Interstitial Cl in rutile MgF2 (space group P42/mnm) was studied in r2SCAN with HSE06 band edges (remark: a lower state may be missing), where its zero-phonon line energy E_ZPL for capture of an electron by the defect with charge 0 equals 6.21 eV, its reorganization energy for electron capture by the q = 0 defect equals 3.26 eV and its PL FWHM (300 K, electron capture, initial charge 0) equals 1.10 eV.
Within RPBE on r2SCAN geometries, NbB2 (space group P6/mmm) is found to have a ΔE_f of -0.71 eV/atom. Measurements on it find a formation enthalpy of -60 kcal/mol, or -0.867 eV/atom (298 K).
the Σ3 (112)[1-10] symmetric tilt grain boundary in rock-salt TiC was studied in r2SCAN + Landauer transport (remark: this method missed its lab check on pure metals' clean boundaries), where its specific resistance equals 29.9 fΩ m², its mean electron reflection probability equals 90.7 % and its Landauer conductance divided by cross-sectional area equals 0.03038 ×10¹⁵ S/m².
Within HSE06, substitutional In neighboring a Si interstitial (In_Si–Si_i) in diamond cubic Si (charge 0, spin 1/2, about Cs symmetry, nucleus: Si with 3 Si at 2.34 to 2.35 Å and 1 In at 2.59 Å, 2.94 Å from the atom with the most spin) (remark: probably depends on the cell's size; the isotropic part lacks core polarization) is found to have a smallest-magnitude principal value of the ²⁹Si hyperfine tensor of -32.0 MHz, a ²⁹Si hyperfine parameter A_2 (principal values ordered by magnitude) of -32.5 MHz and a ²⁹Si principal hyperfine coupling constant of largest magnitude of -41.1 MHz.
Within LAK, BaZn2 (space group C2/c) (r2SCAN-optimized geometry, lattice parameters a > b > c) (remark: in the main functional it relaxed into a higher symmetry) is found to have a resistivity × mean free path (constant MFP, based on direction-averaged conductivity) of 21.7 ×10⁻¹⁶ Ω m².
Within r2SCAN+rVV10, SiH4 adsorbed on α-quartz SiO2(0001) with 9.7 geminal silanols per nm² (coverage 0.70 per nm², intact) is found to have a d_min(Si_ads···O_surf), nonbonded of 3.39 Å and a largest Δd(Si-H) on adsorption of 0.002 Å.
Within r2SCAN, F on O's site in amorphous In-Ga-Zn oxide (In:Ga:Zn = 4:2:3) (charge +1, as a fluoride ion, with F bonded to In at 2.16 Å, Zn at 2.29 Å, In at 2.34 Å, In at 2.38 Å) (remark: a learned potential made the glass) is found to have an ω_max of the defect (harmonic, host fixed) of 380 cm^-1 and a net Bader charge of that fluorine atom of -0.81 e.
Within r2SCAN+rVV10, wurtzite GaN with Zn on 16.7% of the cation sites and Ge on 16.7% of the cation sites (stress-free, one quasi-random Ga32Zn8Ge8N48 cell) (remark: not checked against measurements) is found to have a static k value perpendicular to the c-axis at fixed strain of 10.15 and a c-axis static dielectric constant, strain-clamped of 11.10.
Si-Si bond cleavage in Si(OH)3-SiH3 (a cluster model of silicon) by HF2⁻ in aqueous solution (6 additional explicit H₂O, etchant at 1 mol L⁻¹, associative reaction path) was studied in r2SCAN-D4/SMD//B3LYP-D4 (remark: this method missed its lab check), where its Gibbs free energy of the reactant complex relative to the separated reactants at 25 °C equals 9.0 kJ mol⁻¹, its activation free energy from the separated reactants to the first transition state (Si–F bond formation) at 25 °C equals 49.7 kJ mol⁻¹, its Gibbs free energy change for forming the intermediate adduct from the separated reactants at 25 °C equals 36.5 kJ mol⁻¹, its G_rel of TS2 (Si–Si scission + 2 H transfers, 25 °C, zero at isolated reactants) equals 58.7 kJ mol⁻¹ and its Gibbs free energy change from the separated reactants to the product complex at 25 °C equals -105.6 kJ mol⁻¹.
gaseous NHF⁺ (singlet, cation of: fluorohydridonitrogen) was studied in PBE0-D3(BJ)//ωB97X-D3(BJ) (remark: a ground state's spin is unsure), where its singlet–triplet electronic energy gap (E_T − E_S) equals 0.06 eV.
Si3N4 (space group P63/m) (structure type β-Si3N4, tensile axis ∥ [2-1-13], other σ_ij = 0) was studied in RPBE (remark: the same calculation in r2SCAN missed its lab check), where its ideal tensile strength (first maximum of the true stress) equals 42.7 GPa.
Within optB88-vdW//rev-vdW-DF2, the reaction Co(iPr-dad)2(g) + Al(C2H5)3(g) → CoAl(s) + 9 C2H4(g) + 4 HCN(g) + 7/2 H2(g) (iPr-dad: 1,4-diisopropyl-1,4-diazabutadiene) (remark: this method missed its lab check, putting depositions too far uphill) is found to have a reaction energy without zero-point or thermal corrections of 12.18 eV, a thermodynamic driving force as ΔG of reaction at 200 °C, each gas at 1 bar of 0.08 eV, a thermodynamic driving force as ΔG of reaction at 300 °C, each gas at 1 bar of -2.08 eV and a thermodynamic driving force as ΔG of reaction at 400 °C, each gas at 1 bar of -4.24 eV.
the reaction HCOOH* → HCOO* + H* on Ru(0001) precovered with 1.9 (EtCp) per nm² (1.59 nm² cell) was studied in r2SCAN+rVV10//rev-vdW-DF2 (remark: not checked against measurements), where its ΔE_r (each adsorbed species calculated separately) equals -1.51 eV.
Within optB88-vdW//rev-vdW-DF2, the elementary step cyclo[C(CH2CH3)(O)CHCHCHCH]* → (EtCp)* + O* over Ir(211) (remark: the same calculation in rev-vdW-DF2 missed its lab check) is found to have an intrinsic activation energy of the surface step, from the adsorbed reactant of 1.08 eV.
Within harmonic transition-state theory on RPBE//rev-vdW-DF2, the reaction O2* → 2 O* on Ni/Si-terminated NiSi(010) (axes b < a < c) (remark: it probably has a faster way to split; no saddle was found on the path) is found to have a base-10 logarithm of the forward reaction rate constant in s⁻¹ at 200 °C of 13.0, a base-10 logarithm of the forward reaction rate constant in s⁻¹ at 300 °C of 13.1, a base-10 logarithm of the forward reaction rate constant in s⁻¹ at 400 °C of 13.1, a log10 k_b (s⁻¹ per site, unit coverages) at 300 °C of -20.8 and a log10 of the reactive uptake coefficient per gas-surface collision at T = 300 °C of 0.0.
Interstitial hydrogen at a (0001) triple Shockley-type stacking fault, (5,3) in Zhdanov notation, in SiC (space group P63mc) (4H, Zhdanov symbol read toward the Si-face, q = +1, referenced to its lowest-energy site in bulk on the low-energy side of the polar stacking fault) was studied in r2SCAN (VASP) (remark: not checked against measurements; a relaxation didn't converge; uncertain by about 0.01 eV from the potential step across the fault), where its relative defect energy ΔE at a site neighbouring 1 C, 14.3 Å from the fault mid-plane on the anion-face side equals 0.005 eV, its relative energy of the site coordinated by 1 C, 14.5 Å from the fault centre towards the cation-terminated face equals 0.446 eV and its relative defect energy ΔE at a site neighbouring 1 C, 14.7 Å from the fault mid-plane on the anion-face side equals 0.031 eV.
Within ωB97M-V/SMD//B3LYP-D4 with no outer waters, the aqueous conversion of [Co(NO3)2(H2O)3] (distorted pentagonal bipyramidal, quartet, ligand bound by 4 O) to [Co(NO3)2(H2O)4] (octahedral, quartet, ligand bound by 2 O) (balanced by liquid water; ligand, in any protonation state: nitrate) (remark: not checked against measurements) is found to have a ΔG° at 25 °C of 5.7 kJ mol⁻¹.
Within HISS + one-dimensional multiphonon theory with HSE06 coupling, an In vacancy defect (Vac_In) in zinc-blende InP (total spin moment of 2 μB in the -1 charge state and 1 μB in the -2 charge state) (remark: the same atoms are lower as another defect; the spin is unsure; the carrier changes its orbital on the way; from an extrapolated curve; such values missed their lab check badly, and real capture can be far faster) is found to have an electron-capture cross section of the -1 charge state at 300 K, direct multiphonon process of 8.7e-18 cm².
The reaction PH3(g) → PH2* + H* (dissociative adsorption; PH2 goes to the Ga atom and H to the As atom) at two bonded surface atoms (bare Ga and bare As) on clean Al0.5Ga0.5As(110) (1.36 nm² cell) was studied in r2SCAN+rVV10 (remark: this method missed its lab check on barriers; one random arrangement of the alloy), where its barrier height referenced to the adsorbed state equals 1.39 eV, its ΔE_TS with reactants at infinite separation as reference equals 0.56 eV and its activation energy of the reverse reaction equals 1.10 eV.
Si substituting for Ti at the asymmetric 82° grain boundary (-1 3 -2)/(-1 0 1) in C54 TiSi2 (lowest arrangement found, 9.93 antisite atoms per nm², with a the shortest axis and c the longest) was studied in PBEsol (remark: not checked against measurements; a lower structure may exist), where its mean segregation energy E_seg per antisite atom referenced to a substitutional site in bulk TiSi2 (negative = favorable) equals -1.51 eV.
Within HSE06 on r2SCAN geometries, a Zn atom (bonded to 5 O; 3.48 Å from the defect) at an O vacancy holding one H (charge -1; as H on metal; the missing O was bonded to 1 In, 1 Ga and 1 Zn; nearest metals Zn at 1.9 Å, In at 2.2 Å, Ga at 2.4 Å, Ga at 3.0 Å and Ga at 3.4 Å) in amorphous multicomponent oxide with In, Ga and Zn cations in a mole ratio of 2:1:1 (remark: such values missed their lab check; a learned potential made the glass; metals trap two of the electrons, and in HSE06 such forms are almost never as stable as charge +1; includes a lasting rearrangement of the glass) is found to have a nuclear quadrupole coupling constant C_Q of ⁶⁷Zn of -11.7 MHz.
An F atom (bonded to W; accepting an H bond from O; one of 4 alike) of intact adsorbed WOF4 on hydroxylated alpha-phase Al2O3 (0001) with 15.3 × 10¹⁴ bridging OH groups per cm² (areal coverage of 0.73 per square nanometer) was studied in r2SCAN on r2SCAN+rVV10 geometries (remark: less sure, as electrons probably drifted into a level that the hole pulls down), where its Bader charge of F with the core hole (hole charge included) equals 0.04 e and its core-hole-induced increase in the adsorbate's Bader electron count (overestimates CT) equals 0.13.
A Ga-on-Cu substitution (Ga_Cu) in Cu2O (space group Pn-3m) was studied in HSE06, where its minimum Ga–O interatomic distance in charge state +1 equals 1.89 Å, its displacement of Ga from the lattice site in charge state +1 equals 0.70 Å, its minimum Ga–O interatomic distance in charge state 0 equals 2.01 Å and its displacement of Ga from the lattice site in charge state 0 equals 0.65 Å.
gaseous BCl(NMe3) (name: chloro(trimethylamine)boron) was studied in r2SCAN-D4//ωB97X-D3(BJ) (remark: not checked against measurements), where its vertical ionization energy equals 6.44 eV and its adiabatic ionization energy (AIE) equals 5.72 eV.
Within LAK on r2SCAN geometries, an O atom (bonded to 2 In and 1 Ga; 2.53 Å from the defect) at interstitial H (charge -1; as a hydroxyl; nearest metals Ga at 2.3 Å, Ga at 2.5 Å, In at 2.7 Å, In at 2.9 Å and Ga at 2.9 Å) in melt-quenched amorphous InGaZnO4 (quench rate 3 K/ps) (remark: such values missed their lab check; a learned potential made the glass; it may ionize in a larger cell; metals trap two of the electrons, and in HSE06 such forms are almost never as stable as charge +1; includes a lasting rearrangement of the glass) is found to have a ¹⁷O quadrupolar coupling constant C_Q of 4.72 MHz.
An ordered monolayer of the alcohol C4H10O (R-OH → RO* + ½ H2, R = butyl) on clean copper (111) surface (areal density 4.55 nm⁻², 1-molecule supercell) was studied in rev-vdW-DF2 (remark: not checked against measurements), where its SAM formation energy per molecule vs the unfunctionalized surface and gas-phase precursor (negative if exothermic) equals -0.48 eV, its monolayer formation energy per unit area from the uncoated surface and the gas (negative if favourable) equals -2.2 eV/nm² and its work function of the bare surface equals 5.06 eV.
Within r2SCAN, a Zn atom (bonded to 4 O; 2.40 Å from the defect) at interstitial H (charge -1; as a hydroxyl; nearest metals Zn at 2.4 Å, In at 2.5 Å, Zn at 2.7 Å, Zn at 2.7 Å and In at 2.9 Å) in amorphous multicomponent oxide with In, Ga and Zn cations in a mole ratio of 2:1:2 (remark: such values missed their lab check; a learned potential made the glass; metals trap two of the electrons, and in HSE06 such forms are almost never as stable as charge +1; includes a lasting rearrangement of the glass; the sign means little, as η is near 1) is found to have a nuclear quadrupole coupling constant C_Q of ⁶⁷Zn of -16.1 MHz and a quadrupolar asymmetry parameter η_Q of 0.95.
A C-on-O substitution neighboring a Ti-on-Hf substitution (C_O–Ti_Hf) in baddeleyite-type HfO2 (ground-state structure at each charge state q) was studied in r2SCAN (remark: not checked against measurements), where its algebraically smallest eigenvalue of P_ij, the elastic dipole tensor, in the -2 charge state with E_F at the valence-band edge (positive if the crystal expands) equals -2.8 eV, its elastic dipole tensor, middle principal component, q = -2, E_F at VBM, positive if the defect expands the lattice equals 2.7 eV and its most positive principal value of the elastic dipole tensor for charge state -2, Fermi level pinned at the VBM (positive for an expansive defect) equals 9.1 eV.
the exit-channel complex of the gas-phase IrF6 + CH3 → IrF5 + CH3F abstraction (S = 1) was studied in ωB97M-V//ωB97X-D3(BJ) (remark: not checked against measurements; strong spin-orbit coupling is left out), where its relative enthalpy ΔH at 298 K (isolated reactants taken as zero) equals -278.3 kJ mol⁻¹.
Within r2SCAN+rVV10, a metal–ferroelectric–metal stack (Pca2_1 Hf0.5Zr0.5O2 (001) film, TaN (001) electrodes, short-circuited) (8 cation planes thick, ordered alloy, rock-salt TaN strained to fit the film, abrupt single-domain model, polarization counted from cubic fluorite, at the interface that the polarization points toward) (remark: not checked against measurements; the electrode is strained by up to 6.9%) is found to have a height of the first electrode layer above the film's outermost cations of 2.41 Å, a vertical buckling in the electrode's terminating layer at the interface of 0.41 Å, a net Bader charge on the half of the electrode adjacent to the interface of -0.60 e/nm², an average Bader charge of the film's outermost O atoms of -1.34 e and a Δz_max of the film's O beyond its outermost cations of 0.53 Å.
Within PBEsol on r2SCAN geometries, one additional Zn atom in normal-density a-SiO2 (bond-switching model) (Fermi energy at midgap) (remark: not checked against measurements; the glass is a bond-switching model; no lower charge was tried) is found to have a preferred charge state of 0.00 e.
the gas-phase dissociative electron attachment e⁻ + (SiMeCl2)2 → CH3SiCl2SiCl2⁻ + CH3 (parent molecule: 1,1,2,2-tetrachloro-1,2-dimethyldisilane) was studied in B2GP-PLYP-D3(BJ)//ωB97X-D3(BJ) (remark: not checked against measurements), where its thermochemical threshold at 0 K equals 0.95 eV.